DFT results

* ordered W0.4Mo0.6 (space group C2/m): DFT-PBE density of states within about 0.4 eV of the Fermi energy 0.574 states/eV per atom